anhydrite (CaSO4) (space group Cmcm), neutral Ca vacancy, 48-atom cell, from the pure elements by MACE-MPA-0 (machine-learned potential) -> defect formation energy 8.99 eV
tantalum nitride (space group P$\bar{6}$2m), neutral vacant Ta site (6-fold site), 36-atom cell, N-rich by SevenNet-0 (machine-learned potential) -> defect formation energy 0.49 eV
MgCdHgZnTe4 (space group I-4), neutral Cd vacancy, 32-atom cell, from the pure elements by DFT-LDA (remark: doubtful) -> defect formation energy 2.29 eV
ordered ZnS$_{0.5}$Se$_{0.5}$ (space group P3m1), neutral vacant Zn site (site 1 of 6), 36-atom cell, from the pure elements by DFT-LDA (remark: doubtful: it includes the strain energy of another functional's geometry) -> defect formation energy 3.23 eV